At the PBE0-D3(BJ) on r2SCAN+rVV10 geometries level, the reaction Si-C + NH3 → Si-NH2 + H-C of one molecule with one Si-C bond in a-SiBCN containing 8 at.% H (Si₂₈B₂₄N₅₄C₈H₁₀ cell) (at the bond with the lowest TS energy found) (remark: barely checked against measurements; the glass is a bond-switching model; this glass's gap and easiest reactions may be those of defects; probably about 0.2 eV too low, to judge by coupled cluster on molecules; the attacked bond doesn't fully break) shows an ETS − E(lowest state of the molecule beside the bond) of 1.43 eV.